First-principles data

BiY₃O₄Se₂ [Amm2] by DFT (PBEsol) → formation energy -2.61 eV/atom
D03 Fe₃Ge, point defect Pt_Fe (next to 8 Fe), 16.7% Pt doping by DFT (PBEsol) → average distance from the impurity site to the 8 nearest atoms 2.613 Å, ΔV/V (per-atom volumes) 9.374 %
CaOCl [C2/m], two-dimensional (2D) nanosheet, 1-layer-thick film by v2-sregTM → computed Eg (direct) 3.530 eV
ordered Mg₀.₂₅Hg₀.₅Zn₀.₂₅S [P3m1], point defect Cd_Hg (site 2 of 2), 25% Cd doping by DD-r2SCANH → computed largest spacing between adjacent energy levels near the Fermi level 1.820 eV, computed E_LUMO − E_HOMO 1.820 eV
AlZn₂La₃, slab cut parallel to the (110) plane, ca. 13 Å thick by DFT (PBEsol) → electronic DOS in a window of about ±0.2 eV centered on the Fermi energy 0.880 states/eV per atom
MgCd5Te6 [R3], In substituting for Cd (site 1 of 3), 1 in 10 by HSE06 hybrid DFT → computed largest spacing between adjacent energy levels near the Fermi level 1.371 eV, computed E_LUMO − E_HOMO 0.000 eV
Zr3Se2Te4 [P-3m1] by DFT-LDA → electronic DOS in a window of about ±0.4 eV centered on the Fermi energy 0.317 states/eV per atom
Ga₂MnMg₆(101̄0) slab [P6̄2m], 13.9 Å thick layer by r2SCAN meta-GGA (remark: not the ground state; doubtful) → near-EF spin polarization -19.06 %